Simulation summary

A neutral La-on-Al antisite (site 1 of 4) in SrLa3Al8 in Cm (36-atom cell) was studied in r²SCAN, where its density of states within about 0.4 eV of the Fermi energy equals 0.524 states/eV per atom. Within GGA-PBEsol, Ta4Mo2C5 in No. 5 is found to have a density of states within about 0.4 eV of the Fermi energy of 0.384 states/eV per atom and a ΔE_mix vs. C2/m Mo6C5 and C2/m Ta6C5 of -11.35 meV atom⁻¹. Ta substituting for Zr in Zr2NiZn3 in P63/mmc (1 in 12) was studied in GGA-PBEsol, where its density of states within about 0.4 eV of the Fermi energy equals 0.894 states/eV per atom. Within GGA-PBEsol, Mg4IrPtAl2 in No. 187 is found to have a density of states within about 0.4 eV of the Fermi energy of 0.448 states/eV per atom. Ti6PdSb in No. 200 was studied in DFT-LDA, where its density of states within about 0.4 eV of the Fermi energy equals 1.092 states/eV per atom. A substitutional Cd impurity at the Al site (Cd_Al) (site 1 of 3) in TiRu6Al5 in No. 12 (1 out of 15) was studied in r²SCAN, where its density of states within about 0.4 eV of the Fermi energy equals 0.739 states/eV per atom. Neutral antisite Sn on the Zr sublattice (Sn_Zr) in ZrCuSn in No. 157 (calculated in a cell of 27 atoms) was studied in GGA-PBEsol, where its density of states within about 0.4 eV of the Fermi energy equals 0.461 states/eV per atom. A neutral Cu vacancy (V_Cu) (7-fold site) in MgCuAs in No. 156 (calculated in a cell of 54 atoms) was studied in r²SCAN (remark: doubtful: the average over energy may be far from the value at the Fermi level itself, and can even change the other way), where its density of states within about 0.4 eV of the Fermi energy equals 0.070 states/eV per atom. Within r²SCAN, a neutral As-on-Li antisite in Li2CaZrAs4 in P4mm (32-atom cell) is found to have a density of states within about 0.4 eV of the Fermi energy of 0.226 states/eV per atom. Neutral antisite Pt on the Ge sublattice (Pt_Ge) (site 1 of 3) in Sr2PtZn3Ge4 in No. 115 (calculated in a cell of 30 atoms) was studied in GGA-PBEsol, where its density of states within about 0.4 eV of the Fermi energy equals 0.372 states/eV per atom. Within r2SCAN+SOC, Ba3ScNb2O9 in No. 164 is found to have a density of states within about 0.4 eV of the Fermi energy of 0.213 states/eV per atom. Within SOGGA, ZrRu6P4 in No. 187 is found to have a density of states within about 0.4 eV of the Fermi energy of 0.390 states/eV per atom.